Computed values

Formula & Symmetry & Functional & Result \\
\hline
monoclinic O₁₀Sc₂Si₃Sr & P2₁/m, monoclinic & r²SCAN & mean on-site force constant Φii of Sr 100 N/m; mean on-site force constant Φii of Sc 260 N/m; mean on-site force constant Φii of Si 736 N/m; mean on-site force constant Φii of O 312 N/m \\
monoclinic lithium monophosphide & P2₁/c, monoclinic & r²SCAN & mean on-site force constant Φii of Li 32 N/m; mean on-site force constant Φii of P 149 N/m \\
Cr2VSe4 & C2/m & r²SCAN & mean on-site force constant Φii of Cr 156 N/m; mean on-site force constant Φii of V 118 N/m; mean on-site force constant Φii of Se 136 N/m \\
trigonal CdMgSSe & P3m1, trigonal & r2SCAN+rVV10 & mean on-site force constant Φii of Mg 94 N/m; mean on-site force constant Φii of Cd 103 N/m; mean on-site force constant Φii of Se 128 N/m; mean on-site force constant Φii of S 114 N/m \\